Simulation summary

| crystal | functional | remark | result |
|---|---|---|---|
| a-Hf–Sr–O–N (31.6 at.% Hf, 4.3 at.% Sr, 57 at.% O and 7 at.% N) | r2SCAN+rVV10 | a learned potential made the glass | dens. 8.948 g/cm3; E-modulus 140 GPa; mean cationic coordination number ⟨CN⟩ 6.33; avg. bond length 2.179 Å; formation energy per atom (E_form) -3.47 eV per atom |
| a-Al–Si–La–O (18.6 at.% Al, 13.8 at.% Si, 4.8 at.% La and 62.8 at.% O) | a learned potential | - | dens. 3.136 g/cm3; atom density 73.62 atoms/nm³; mean cationic coordination number 4.54 |
| NiTiSi metallic glass (atomic ratio Ni:Ti:Si = 66:28:6) | r2SCAN | a learned potential made the glass | dens. 7.379 g/cm3; average coordination number 12.1; avg. bond length 2.575 Å; formation energy per atom (E_form) -0.351 eV per atom |
| a-Zn–In–Hf–Sn–O (21.9 at.% Zn, 14.2 at.% In, 3.4 at.% Hf, 3.4 at.% Sn and 57 at.% O) | r2SCAN+rVV10 | a learned potential made the glass | dens. 6.567 g/cm3; E-modulus 103 GPa; mean cationic coordination number ⟨CN⟩ 5.01; avg. bond length 2.074 Å; formation energy per atom (E_form) -1.86 eV per atom |
| a-Zr–La–Hf–O–N (14.5 at.% Zr, 13 at.% La, 10.7 at.% Hf, 45.1 at.% O and 16.7 at.% N) | r2SCAN+rVV10 | a learned potential made the glass | dens. 6.880 g/cm3; E-modulus 121 GPa; mean cationic coordination number ⟨CN⟩ 6.18; avg. bond length 2.269 Å; formation energy per atom (E_form) -3.13 eV per atom |
| a-SbTeS (atomic ratio Sb:Te:S = 56:19:25) | r2SCAN+rVV10 | a learned potential made the glass | dens. 5.403 g/cm3; E-modulus 25.6 GPa; average coordination number 2.72; avg. bond length 2.752 Å; formation energy per atom (E_form) -0.0410 eV per atom |
| amorphous Si60Sr24Ca16 oxide | r2SCAN+rVV10 | a learned potential made the glass | dens. 3.110 g/cm3; E-modulus 67.8 GPa; mean cationic coordination number ⟨CN⟩ 5.00; avg. bond length 2.087 Å; formation energy per atom (E_form) -3.16 eV per atom |
| a-Ta–Si–O (17.1 at.% Ta, 13.4 at.% Si and 69.5 at.% O) | r2SCAN+rVV10 | a learned potential made the glass | dens. 5.160 g/cm3; E-modulus 76.8 GPa; mean cationic coordination number ⟨CN⟩ 4.79; avg. bond length 1.818 Å; formation energy per atom (E_form) -2.99 eV per atom |